Calculated properties

When a (011)-oriented triclinic LiAg<sub>4</sub>In<sub>3</sub> surface (P-1, triclinic) is calculated with BEEF-vdW, on RPBE's structures (remark: relaxed again to a volume 9% larger than its try's), the adsorption energy of COOH by BEEF-vdW is -0.49 eV.